First-principles data

- Mg at the (20-21)[1-210] symmetric tilt grain boundary in hcp Ru, one solute atom per 0.72 nm²: DFT-PBEsol (remark: the same calculation in r2SCAN missed its lab check) lowest segregation energy, referenced to a substitutional site in bulk Ru (negative values favour segregation) -1.00 eV